DFT results

With PET-OMAD-S (machine-learned potential), we obtain for AlCuAgTi (space group P4mm) (remark: without LO-TO splitting) a highest zone-center phonon of 322 cm-1.
With HSE06, we obtain for neutral Cu at an interstitial site (Cuᵢ) in Sc₃LaO₆ (space group R3) (40-atom supercell) a largest shift of a host atom of 0.283 Å.
Calculations on a (1 1 0)-oriented VZr₃HfN₅ surface (space group I4mm) (6.7 Å slab) with HSE12s (remark: not the ground state) yield a largest spin moment on one atom of 2.123 μB.
With HISS+SOC, we obtain for the (11-20) surface of Ga3AlPAs3 (space group P3m1) (9.9 Å film) a calculated band gap of 2.18 eV.
With PBEsol, we obtain for chalcopyrite LiGaTe2 (space group I-42d) a volume of 29.4 Å³/atom.
Calculations on Zn₄In₂Ca (space group I4/mmm) with LDA yield a calculated band gap of 0.00 eV.
With PBEsol, we obtain for a (0 1 0)-oriented Zn₂CaRb₂Se₄ surface (space group C2/m) (8.2 Å slab) a calculated smallest direct gap of 1.229 eV.
With PBEsol, we obtain for a (0 0 1)-oriented RuAs₃ surface (space group P-1) (11.6 Å slab) a work function of 4.79 eV.
With HSEsol, we obtain for a (1 0 1)-oriented V₂La₃N₆ surface (space group I4/mmm) (11.4 Å slab) a work function of 2.97 eV.
With N12, we obtain for Mn incorporated on the Ti sublattice (Mn(Ti)) (12-fold site) in Ti₅Te₄ (space group I4/m) (x_Mn = 20%) a density of states within about 0.4 eV of the Fermi level of 0.757 states/eV per atom, a spin polarisation near the Fermi level of 10.67 %, a net spin moment of the cell of 1.606 μB and a largest spin moment on one atom of 1.915 μB.
Calculations on W₃V₂Ta (space group P4/mmm) with SevenNet-l3i5 (machine-learned potential) yield a volume of 15.5 Å³/atom.
With HSE06, we obtain for a (110) film of Cs2Ga2As2O (about 8 Å thick (on the ordered crystal's own axes)) an ionization potential of 3.43 eV.
Calculations on V₅Nb₃ (space group Cmmm) with r2SCAN yield a density of states within about 0.2 eV of the Fermi level of 1.343 states/eV per atom.
With HSE06, we obtain for a (0 0 1)-oriented PdCoY₄ surface (space group C2/c) (10.2 Å slab) a density of states within about 0.2 eV of the Fermi level of 0.769 states/eV per atom.
Calculations on rutile MgF2 (space group P42/mnm) with mTASK yield a calculated band gap of 11.77 eV. When MgF2 (P42/mnm) is measured, the band gap is 12.0 eV.
With LDA, we obtain for Pb incorporated on the In sublattice (Pb(In)) (site 3 of 6) in In₆AsSb₅ (space group P1) (1 out of 18) (remark: doubtful: it includes the strain energy of another functional's geometry) a substitution energy of 0.78 eV.
Calculations on PdCuLaSb₂ (space group Cmme) with HISS yield a density of states within about 0.4 eV of the Fermi level of 0.285 states/eV per atom.
With r2SCAN, we obtain for Zr₂S (space group P-3m1) a bulk modulus of 127 GPa.
Calculations on Sn incorporated on the Tl sublattice (Sn(Tl)) in TlY₃ (space group R-3m) (biaxial ε∥ = +0.75% on (111), doping level 1/9) with LDA (remark: doubtful: it includes the strain energy of another functional's geometry) yield a substitution energy of -0.81 eV.
Calculations on a neutral vacancy on the Se sublattice (V(Se)) (site 1 of 2) in Y₂Se₃ (space group C2/m) (30-atom supercell) with SCAN+rVV10 (remark: doubtful: the moment doesn't fit the electron count, so bands are partly filled on this k-mesh) yield a calculated widest gap near the Fermi level of 1.211 eV and a calculated gap between filled and empty levels of 0.000 eV.
Calculations on Pb incorporated on the Sc sublattice (Pb(Sc)) in orthorhombic perovskite AlScO₃ (1 out of 8) with HSE06 (remark: doubtful: it includes the strain energy of another functional's geometry) yield a substitution energy of 8.65 eV.
Calculations on GaIn₂PSb₂ (space group P3m1) with PBEsol yield a volume of 29.4 Å³/atom.
With HSE06, we obtain for a (1 1 0)-oriented TaSi₂C₃ surface (space group Cmc2₁) (9.8 Å slab) a calculated band gap of 0.00 eV.
Calculations on Rh3Ni (space group Pm-3m) with PET-OMat-S (machine-learned potential) yield a bulk modulus of 231 GPa.
With r2SCAN, we obtain for Ag incorporated on the Hg sublattice (Ag(Hg)) in Zn₂HgMgSe₄ (space group Cm) (1 out of 4) a calculated widest gap near the Fermi level of 1.180 eV and a calculated gap between filled and empty levels of 0.000 eV.
With r2SCAN, we obtain for a neutral Fe vacancy (site 6 of 6) in MnFe14Ga (space group Cmmm) (32-atom cell, from the pure elements) a formation energy of 1.82 eV.
Calculations on a (10-11)-oriented NiFe₄ surface (space group R-3m) (8.4 Å slab) with SOGGA yield a work function of 4.35 eV.
Calculations on a (0 0 1)-oriented AlCo₈ surface (space group I4/mmm) (3.5 Å slab) with HSE06 (remark: doubtful: the cells may be in different spin or electronic states, so their differences needn't come from the stated change) yield a magnetic moment of 1.67 μB/atom.
With r2SCAN, we obtain for a (1 0 0)-oriented CuAg₂SbTe₄ surface (space group I-42m) (15.5 Å slab) a mean distance to the nearest neighbour of 2.662 Å, a distance between the film's outermost nuclei of 15.64 Å and a shortest distance between two atoms of 2.560 Å.
With LDA, we obtain for Rh incorporated on the Al sublattice (Rh(Al)) in γ′-AlNi₃ (1 out of 8) a density of states within about 0.4 eV of the Fermi level of 1.140 states/eV per atom, a spin polarisation near the Fermi level of -11.73 %, a net spin moment of the cell of 4.167 μB and a largest spin moment on one atom of 0.334 μB.
Calculations on a (1 0 0)-oriented RuTi₂Si₂ surface (space group P4/mbm) (6.1 Å slab) with HSE06 yield a density of states within about 0.2 eV of the Fermi level of 0.530 states/eV per atom.
Calculations on A15 RhCr₃ (space group Pm-3n) with PBEsol+DMFT yield a largest lasting moment of a d shell in the paramagnet of 0.522 μB and a largest instantaneous moment of a d shell of 2.094 μB.